formula & symmetry & system & theory & remark & result & observed \\
\hline
W$_{2}$ZrPbS$_{6}$ & P6$_{3}$/m, #176 & (0001) slab, another cut & r2SCAN meta-GGA & may be polar & surface energy 0.41 J/m2 & - \\
PdIrRh$_{2}$ & R$\bar{3}$m, #166 & - & r2SCAN meta-GGA & the magnetic order is undecided & largest atomic moment 0.16 μB; magnetisation 0.08 T; size of the spin polarisation at Fermi level 3 %; lead of parallel spins over the best other order 0.0 meV per magnetic atom & - \\
HfPbS$_{3}$ & Pnma, #62 & - & r2SCAN meta-GGA & - & density 6.59 g/cm³; energy above competing phases -14 meV/atom; cohesive energy 4.97 eV/atom & density = 6.84 g/cm³ (orthorhombic, X-ray density) \\
IrOsYb$_{2}$ & Fm$\bar{3}$m, #225 & (111) slab & r²SCAN+rVV10 & - & surface energy 2.23 J/m2 & - \\
spinel Mg$_{2}$GeO$_{4}$ & - & - & r2SCAN meta-GGA & - & magnetic moment 0.00 μB/atom & - \\
CuBr, doped with 10^15.1 cm⁻³ Li, grown at 200 °C with anion share 1 & - & - & VASP (PBEsol with hybrid band edges) & a lower limit & log10 of the solubility per cm³ 21.50 & - \\
CdAg$_{2}$Br$_{4}$ & Imma, #74 & - & r2SCAN meta-GGA & - & density 5.36 g/cm³; energy above competing phases 13 meV/atom; cohesive energy 2.44 eV/atom & - \\
Ca4Bi2Te & Cc & - & r²SCAN+rVV10 & - & magnetic moment 0.00 μB/atom & - \\
half-Heusler MgLiSb & - & - & r2SCAN meta-GGA & - & magnetic moment 0.00 μB/atom & - \\
Ba2Sc2O5 & Ima2 & - & r2SCAN meta-GGA & - & density 5.03 g/cm³; energy above competing phases 33 meV/atom; cohesive energy 6.33 eV/atom & - \\
Zn in Al9Ga27N36 & - & - & VASP (PBE+U) & - & log10 of the hole capture coefficient -4.88 cm³/s; radiative electron capture coefficient 0.615 10⁻¹³ cm³/s & - \\
GeH2(NMe2)2, 130 °C & - & - & PySCF (B3LYP, small basis) & - & saddle energy on oxide 0.20 eV; reaction energy on oxide -0.50 eV; log10 of the selectivity for oxide 8.50; log10 of the slower surface's coated share -8.02 & - \\
IrHo$_{3}$ & Pnma, #62 & (010) slab & r2SCAN meta-GGA & - & work function 2.87 eV & - \\
GaSb incorporating 14% AlSb and 10^19.3 zinc atoms per cm³, grown at 600 °C with anion share 0.9 under a hydrogen pressure of 10^−1 bar and subsequently heat-treated at 400 °C & - & - & our DFT code (r²SCAN) & in holes, at the solubility limit & log10 of the doping limit per cm³ 20.73 & - \\
NiPrGe & P4/nmm, #129 & - & r2SCAN meta-GGA & - & formation energy -0.70 eV/atom & - \\
hBN with substitutional C at the B(-1,0), B(-1,1), B(0,0), B(0,1), N(-1,-1), N(-1,0), N(0,-1) and N(0,0) sites under (+2, +2)% strain & - & - & r²SCAN ΔSCF energy and orbital transition dipole, with a fixed refractive index & - & radiative lifetime 3.86 ns & - \\